Calculated properties

Cu6Hg3As4S12 (R3), -2% uniaxial strain along [0001]; HSEsol; calculated VBM–CBM gap: 1.31 eV
Bi₂GeSb₂Te₇ (No. 164), +1% biaxial strain parallel to (0001); rev-vdW-DF2; volume per atom: 32.7 Å³/atom
Ir; r2SCAN meta-GGA; mean density of states in a window of roughly ±0.2 eV centred on E_F: 0.882 states/eV per atom; average Fermi velocity: 8.154 10⁵ m/s
Mn2FeTe3 (R32), -1.5% biaxial strain in the (0001) plane; r2SCAN meta-GGA; net spin moment: 1.80 Bohr magnetons per atom